DFT results

* InAl$_{3}$As$_{4}$ (P-43m, No. 215), Sc incorporated on the Al sublattice (ScAl), chemically ordered alloy: DFT (r2SCAN) net atomic charge of Sc from Bader analysis, defect charge state 0 1.70 e
* tetragonal BaTiO$_{3}$, Sc incorporated on the Ti sublattice (ScTi): DFT (r2SCAN) (remark: the perfect host is probably unstable at 0 K) net atomic charge of Sc from Bader analysis, defect charge state +1 2.08 e, net atomic charge of Sc from Bader analysis, defect charge state -1 2.07 e